DFT results

## SrAg2GeS4 (space group I222), p-type transport
r2SCAN + spin-orbit coupling results
remark: The undoped crystal's own electrons and holes change the coefficient by 10 μV/K or more up to 10¹⁸ per cm³ at 900 K, and the second set's often at heavier doping and lower temperature too. Those values hang on the gap, and on giving electrons and holes the same relaxation time. r2SCAN usually makes a gap too narrow. HSE06 gives these bands a gap of 1.41 eV
Seebeck coefficient (1e+18 cm⁻³ doping, 900 K): 496 μV/K
Seebeck coefficient (1e+19 cm⁻³ doping, 900 K): 349 μV/K
Seebeck coefficient (1e+20 cm⁻³ doping, 900 K): 167 μV/K

## Ca2Hf3O8 (space group C2/m), holes
HSE06 + spin-orbit coupling results
Seebeck coefficient (1e+18 cm⁻³ doping, 900 K): 832 μV/K
Seebeck coefficient (1e+19 cm⁻³ doping, 900 K): 634 μV/K
Seebeck coefficient (1e+20 cm⁻³ doping, 900 K): 435 μV/K
Seebeck coefficient (1e+21 cm⁻³ doping, 900 K): 237 μV/K

## MgZnSeS (space group P3m1), electrons
HSE06 + spin-orbit coupling results
Seebeck coefficient (1e+18 cm⁻³ doping, 900 K): -436 μV/K
Seebeck coefficient (1e+19 cm⁻³ doping, 900 K): -244 μV/K
Seebeck coefficient (1e+20 cm⁻³ doping, 900 K): -90 μV/K

## AgHg2AlSe4 (space group I-42m), electron carriers
r2SCAN + spin-orbit coupling results
remark: The undoped crystal's own electrons and holes change the coefficient by 10 μV/K or more up to 10¹⁸ per cm³ at 600 K and up to 10¹⁸ at 900 K, and the second set's often at heavier doping and lower temperature too. Those values hang on the gap, and on giving electrons and holes the same relaxation time. r2SCAN usually makes a gap too narrow. HSE06 gives these bands a gap of 0.93 eV
Seebeck coefficient (1e+18 cm⁻³ doping, 900 K): -179 μV/K
Seebeck coefficient (1e+19 cm⁻³ doping, 900 K): -144 μV/K

## SrMgH4 (space group Cmc21), electron carriers
HSE06 + spin-orbit coupling results
Seebeck coefficient (1e+18 cm⁻³ doping, 900 K): -728 μV/K
Seebeck coefficient (1e+19 cm⁻³ doping, 900 K): -530 μV/K
Seebeck coefficient (1e+20 cm⁻³ doping, 900 K): -334 μV/K
Seebeck coefficient (1e+21 cm⁻³ doping, 900 K): -158 μV/K

## ZnInAsTe (space group R3m), p-type transport
HSE06 + spin-orbit coupling results
Seebeck coefficient (1e+18 cm⁻³ doping, 900 K): 559 μV/K
Seebeck coefficient (1e+19 cm⁻³ doping, 900 K): 412 μV/K
Seebeck coefficient (1e+20 cm⁻³ doping, 900 K): 224 μV/K
Seebeck coefficient (1e+21 cm⁻³ doping, 900 K): 91 μV/K

## cubic K2SiF6 (space group Fm-3m), electron carriers
HSE06 + spin-orbit coupling results
Seebeck coefficient (1e+18 cm⁻³ doping, 900 K): -562 μV/K
Seebeck coefficient (1e+19 cm⁻³ doping, 900 K): -364 μV/K
Seebeck coefficient (1e+20 cm⁻³ doping, 900 K): -178 μV/K

## BaCu2P2S6 (space group P-1), holes
HSE06 + spin-orbit coupling results
Seebeck coefficient (1e+18 cm⁻³ doping, 900 K): 767 μV/K
Seebeck coefficient (1e+19 cm⁻³ doping, 900 K): 569 μV/K
Seebeck coefficient (1e+20 cm⁻³ doping, 900 K): 372 μV/K
Seebeck coefficient (1e+21 cm⁻³ doping, 900 K): 182 μV/K

## tetragonal AgO, p-type transport
r2SCAN + spin-orbit coupling results
remark: The undoped crystal's own electrons and holes change the coefficient by 10 μV/K or more up to 10¹⁹ per cm³ at 300 K, up to 10²⁰ at 600 K and up to 10²¹ at 900 K, and the second set's often at heavier doping and lower temperature too. Those values, of which some even have their sign reversed, hang on the gap, and on giving electrons and holes the same relaxation time. r2SCAN usually makes a gap too narrow. HSE06 gives these bands a gap of 0.89 eV
Seebeck coefficient (1e+18 cm⁻³ doping, 900 K): -14 μV/K
Seebeck coefficient (1e+19 cm⁻³ doping, 900 K): -8 μV/K
Seebeck coefficient (1e+20 cm⁻³ doping, 900 K): 51 μV/K
Seebeck coefficient (1e+21 cm⁻³ doping, 900 K): 177 μV/K

## β-Hf2O(PO4)2, electron carriers
HSE06 + spin-orbit coupling results
Seebeck coefficient (1e+18 cm⁻³ doping, 900 K): -763 μV/K
Seebeck coefficient (1e+19 cm⁻³ doping, 900 K): -564 μV/K
Seebeck coefficient (1e+20 cm⁻³ doping, 900 K): -366 μV/K
Seebeck coefficient (1e+21 cm⁻³ doping, 900 K): -163 μV/K

## AlGeTe (space group R-3m), electrons
r2SCAN + spin-orbit coupling results
remark: The undoped crystal's own electrons and holes change the coefficient by 10 μV/K or more up to 10¹⁸ per cm³ at 900 K, and the second set's often at heavier doping and lower temperature too. Those values hang on the gap, and on giving electrons and holes the same relaxation time. r2SCAN usually makes a gap too narrow. HSE06 gives these bands a gap of 1.20 eV
Seebeck coefficient (1e+18 cm⁻³ doping, 900 K): -533 μV/K
Seebeck coefficient (1e+19 cm⁻³ doping, 900 K): -358 μV/K
Seebeck coefficient (1e+20 cm⁻³ doping, 900 K): -210 μV/K
Seebeck coefficient (1e+21 cm⁻³ doping, 900 K): -105 μV/K

## Ba3In2O5Cl2 (space group I4/mmm), p-type transport
HSE06 + spin-orbit coupling results
Seebeck coefficient (1e+18 cm⁻³ doping, 900 K): 651 μV/K
Seebeck coefficient (1e+19 cm⁻³ doping, 900 K): 453 μV/K
Seebeck coefficient (1e+20 cm⁻³ doping, 900 K): 255 μV/K
Seebeck coefficient (1e+21 cm⁻³ doping, 900 K): 76 μV/K

## CrB-type NbB (space group Cmcm), p-type transport
HSE06 + spin-orbit coupling results
Seebeck coefficient (1e+18 cm⁻³ doping, 900 K): -29 μV/K
Seebeck coefficient (1e+19 cm⁻³ doping, 900 K): -29 μV/K
Seebeck coefficient (1e+20 cm⁻³ doping, 900 K): -29 μV/K
Seebeck coefficient (1e+21 cm⁻³ doping, 900 K): -31 μV/K

## ErSeI (space group Pmmn), electron carriers
HSE06 hybrid DFT results
Seebeck coefficient (1e+18 cm⁻³ doping, 900 K): -754 μV/K
Seebeck coefficient (1e+19 cm⁻³ doping, 900 K): -556 μV/K
Seebeck coefficient (1e+20 cm⁻³ doping, 900 K): -359 μV/K
Seebeck coefficient (1e+21 cm⁻³ doping, 900 K): -172 μV/K

## SrZnBi2 (space group I4/mmm), electron carriers
HSE06 + spin-orbit coupling results
Seebeck coefficient (1e+18 cm⁻³ doping, 900 K): -43 μV/K
Seebeck coefficient (1e+19 cm⁻³ doping, 900 K): -44 μV/K
Seebeck coefficient (1e+20 cm⁻³ doping, 900 K): -54 μV/K
Seebeck coefficient (1e+21 cm⁻³ doping, 900 K): -78 μV/K

## B-type Y2O3, p-type transport
r2SCAN + spin-orbit coupling results
Seebeck coefficient (1e+18 cm⁻³ doping, 900 K): 858 μV/K
Seebeck coefficient (1e+19 cm⁻³ doping, 900 K): 660 μV/K
Seebeck coefficient (1e+20 cm⁻³ doping, 900 K): 462 μV/K
Seebeck coefficient (1e+21 cm⁻³ doping, 900 K): 266 μV/K

## Ba2Bi2O2Se3 (space group C2/m), p-type transport
HSE06 + spin-orbit coupling results
Seebeck coefficient (1e+18 cm⁻³ doping, 900 K): 658 μV/K
Seebeck coefficient (1e+19 cm⁻³ doping, 900 K): 461 μV/K
Seebeck coefficient (1e+20 cm⁻³ doping, 900 K): 268 μV/K
Seebeck coefficient (1e+21 cm⁻³ doping, 900 K): 100 μV/K

## ZnSnSb2 (space group I-42d), p-type transport
r2SCAN + spin-orbit coupling results
remark: The undoped crystal's own electrons and holes change the coefficient by 10 μV/K or more up to 10¹⁸ per cm³ at 300 K, up to 10¹⁹ at 600 K and up to 10²⁰ at 900 K, and the second set's often at heavier doping and lower temperature too. Those values, of which some even have their sign reversed, hang on the gap, and on giving electrons and holes the same relaxation time. r2SCAN usually makes a gap too narrow
Seebeck coefficient (1e+18 cm⁻³ doping, 900 K): -98 μV/K
Seebeck coefficient (1e+19 cm⁻³ doping, 900 K): -8 μV/K
Seebeck coefficient (1e+20 cm⁻³ doping, 900 K): 159 μV/K

## CsCu2Cl3 (space group Cmcm), electrons
r2SCAN + spin-orbit coupling results
Seebeck coefficient (1e+18 cm⁻³ doping, 900 K): -525 μV/K
Seebeck coefficient (1e+19 cm⁻³ doping, 900 K): -329 μV/K
Seebeck coefficient (1e+20 cm⁻³ doping, 900 K): -149 μV/K

## Sr2AlSiP (space group P21/m), p-type transport
HSE06 + spin-orbit coupling results
Seebeck coefficient (1e+18 cm⁻³ doping, 900 K): 251 μV/K
Seebeck coefficient (1e+19 cm⁻³ doping, 900 K): 366 μV/K
Seebeck coefficient (1e+20 cm⁻³ doping, 900 K): 194 μV/K
Seebeck coefficient (1e+21 cm⁻³ doping, 900 K): 69 μV/K

## Rb3(B12H12)Br (space group R-3m), p-type transport
r2SCAN + spin-orbit coupling results
Seebeck coefficient (1e+18 cm⁻³ doping, 900 K): 789 μV/K
Seebeck coefficient (1e+19 cm⁻³ doping, 900 K): 591 μV/K
Seebeck coefficient (1e+20 cm⁻³ doping, 900 K): 392 μV/K
Seebeck coefficient (1e+21 cm⁻³ doping, 900 K): 191 μV/K

## Ba3WO6 (space group Fm-3m), p-type transport
r2SCAN + spin-orbit coupling results
Seebeck coefficient (1e+18 cm⁻³ doping, 900 K): 913 μV/K
Seebeck coefficient (1e+19 cm⁻³ doping, 900 K): 715 μV/K
Seebeck coefficient (1e+20 cm⁻³ doping, 900 K): 516 μV/K
Seebeck coefficient (1e+21 cm⁻³ doping, 900 K): 317 μV/K

## CdSc2S4 (space group Fd-3m), holes
r2SCAN + spin-orbit coupling results
Seebeck coefficient (1e+18 cm⁻³ doping, 900 K): 727 μV/K
Seebeck coefficient (1e+19 cm⁻³ doping, 900 K): 531 μV/K
Seebeck coefficient (1e+20 cm⁻³ doping, 900 K): 334 μV/K
Seebeck coefficient (1e+21 cm⁻³ doping, 900 K): 151 μV/K

## Cs3CdCl5 (space group I4/mcm), p-type transport
HSE06 + spin-orbit coupling results
remark: The holes are so heavy that they may hop rather than move in bands, which the calculation assumes
Seebeck coefficient (1e+18 cm⁻³ doping, 900 K): 807 μV/K
Seebeck coefficient (1e+19 cm⁻³ doping, 900 K): 608 μV/K
Seebeck coefficient (1e+20 cm⁻³ doping, 900 K): 409 μV/K
Seebeck coefficient (1e+21 cm⁻³ doping, 900 K): 207 μV/K